{"formula": "solid Ru(hfac)3", "case": "molecular crystal, space group P21/c, 4 formula units per primitive cell, hypothetical packing copied from the Cr analogue", "xc": "rev-vdW-DF2", "average Ru-O bond distance [Å]": 1.995, "smallest intermolecular F–C separation [Å]": 2.92, "nearest F–F distance between neighbouring molecules [Å]": 2.69, "smallest intermolecular O–H separation [Å]": 2.60, "smallest intermolecular Ru–F separation [Å]": 3.96}